Simulation summary

Crystal  Case  Functional  Remark  O 1s binding energy (referenced to the vacuum level of the adsorbate-free surface, calibrated to one measured line) [eV]  O 1s binding energy shift relative to the substrate peak [eV]  Initial-state contribution to the O 1s core-level shift relative to the substrate peak [eV]  Final-state contribution to the O 1s core-level shift relative to the substrate peak [eV]
HfO₂(001) (monoclinic, fluorinated, bridging F: 7.6 nm⁻²)  surface O atom (bonded to 2 Hf, and to Zn of the adsorbate; 0.3 Å below the adsorbate-free surface's top heavy atom) beside intact adsorbed ZnEt2, coverage 0.95 per nm²  r2SCAN ΔSCF on r2SCAN+rVV10 geometries  its lab check passed, but had no case like this; one of several forms of this termination; the surface is metastable, as it has a lower form  535.92  -0.52  -0.62  0.10